[DFT-r2SCAN] monoclinic Cs2RbHoF6 [P2_1/c]: electron DOS mass m_de = 0.48 m₀, 300 K effective density of conduction-band states N_C = 8.4e+18 cm^-3, E_CB2 − E_CB1 = 1.31 eV, hole effective mass m_p* = 34 m₀, m_h* (DOS) = 31 m₀, VB effective density of states at room temperature = 4.3e+21 cm^-3